First-principles data

Compound & System & Functional & Remark & Result \\
\hline
H$_{2}$* + Br* → HBr* + H* step on the Si-terminated (112) facet of tetragonal MoSi$_{2}$ & - & optB88-vdW//rev-vdW-DF2 & not checked against measurements & reaction energy (each species adsorbed separately) 0.83 eV \\
transfer of one HN(CH$_{3}$)$_{2}$ ligand from adsorbed Ti(HN(CH$_{3}$)$_{2}$)(NH) onto the N/Ti-terminated TiN(100) surface to leave adsorbed Ti(NH) & - & rev-vdW-DF2 & this method puts whole depositions too far uphill & reaction energy (each species adsorbed separately) 0.43 eV \\
*BHN(CH$_{3}$)$_{2}$ → *BN(CH$_{3}$)$_{2}$ + *H over Mo(321) & - & RPBE//rev-vdW-DF2 & not checked against measurements & reaction energy (each species adsorbed separately) -0.44 eV \\
bare (110) face of tungsten & reaction SiMe2(nBu)(NMe2) → SiMe2(nBu)* + NMe2* (SiMe2(nBu)(NMe2) = butyl(dimethylamino)dimethylsilane), slab cell with a surface area of 1.13 nm² & RPBE//r2SCAN+rVV10 & not checked against measurements & reaction energy (from the separated reactants to the adsorbed products) 0.73 eV \\